- (001)-oriented La$_{2}$PtN$_{2}$ surface in I4/mmm, No. 139, 12.6 Å film: optB88-vdW (remark: doubtful: it includes the strain energy of another functional's geometry) surface energy 1.55 J/m²
- ordered AgInSe$_{0.5}$Te$_{1.5}$ in C2, No. 5: DFT (LDA) calculated gap between filled and empty levels 0.015 eV
- CaPtPdIn in F$\bar{4}$3m, No. 216: MACE-MPA-0 (machine-learned potential) (remark: without LO-TO splitting) top optical phonon 208 cm⁻¹
- (100)-oriented Pt$_{3}$Cu$_{4}$ surface in C2/m, No. 12, 10.4 Å film: DFT-PBEsol surface energy 1.97 J/m²